Zr8AgAuIn2 (C2/m) / r2SCAN meta-GGA / density: 8.072 g/cm³ / mean distance to the nearest neighbour: 3.071 Å / lattice constant a: 8.696 Å / lattice constant b: 8.717 Å / lattice constant c: 7.198 Å / β of the conventional cell: 107.6 °
MgTi2B6 (#191) / r2SCAN meta-GGA / density: 3.887 g/cm³ / mean distance to the nearest neighbour: 1.954 Å / lattice constant a: 5.274 Å / lattice constant c: 3.279 Å / mean distance from the Ti site to its 12 nearest neighbours: 2.399 Å
Y4Al2O (#139) / DFT (PBEsol) / density: 4.340 g/cm³ / mean distance to the nearest neighbour: 2.617 Å / lattice constant a: 4.542 Å / lattice constant c: 15.79 Å / mean distance from the Al site to its 9 nearest neighbours: 3.176 Å
HgO (mercuric oxide) (#87) / r2SCAN meta-GGA / density: 9.095 g/cm³ / mean distance to the nearest neighbour: 2.036 Å / lattice constant a: 9.140 Å / lattice constant c: 3.787 Å / mean distance from the Hg site to its 4 nearest neighbours: 2.304 Å [experimental value: HgO (red, orthorhombic, Pnma): density 11.1 g/cm³ (298 K)]